Calculations on the (1 0 0) surface of LaRuNAs in P4/nmm, No. 129 (4.0 Å thick film) with MVS yield a work function of 3.10 eV.